| Compound | System | Method | Remark | Segregation energy from a substitutional site in bulk Al3Sc (negative if bound) [eV] |
|---|---|---|---|---|
| Mn in place of an interfacial Sc atom in the Al3Sc(111)/Ru(0001) coincidence cell | most compressed Sc site, 0.87 nm² per solute atom, 3:13 surface-cell supercell match, 16.1° in-plane twist, strain of 2.7% and 2.7% applied to Ru | r²SCAN | not checked against measurements; an idealized interface, with no sites tried inside the Ru | -0.75 |